First-principles data

With PBEsol, we obtain for Te substituting for As (site 2 of 2) in In8N3As5 (I-4m2) (1 in 10) a density of states within about 0.4 eV of the Fermi energy of 0.140 states/eV per atom.
With PBEsol, we obtain for substitutional P on the C site in BaCF (C2/m) (1 in 8) a ΔE_sub of 0.86 eV.
Calculations on a neutral Mg monovacancy (12-fold site) in intermetallic Mg8LaZn4 (I4/mmm) (52-atom cell) with HSE06 yield a density of states within about 0.4 eV of the Fermi energy of 0.339 states/eV per atom.
With HSE06, we obtain for substitutional Zn on the Cd site (site 1 of 5) in Cd5HgS3Se3 (Cm) (1 in 15) a ΔE_sub of -0.28 eV.